Computed values

When yttrium orthoscandate (#62) is calculated with SevenNet-0 (machine-learned potential), the V/N is 13 Å³ per atom.